DFT results

r2SCAN+rVV10 run on BaCu2O2(100) [I4_1/amd]/bismuth tantalate (010) [Pnna] junction finished: work per unit area to separate the interface into two free surfaces = 0.97 J m⁻², shortest nearest-neighbor distance across the interface = 1.87 Å, interface dipole Δ = -0.08 eV
r2SCAN+rVV10 run on dysprosium oxide (110) [Ia-3]/RbDyS2(11-20) [R-3m] junction finished: work per unit area to separate the interface into two free surfaces = 1.03 J m⁻², shortest nearest-neighbor distance across the interface = 2.18 Å, interface dipole Δ = -0.79 eV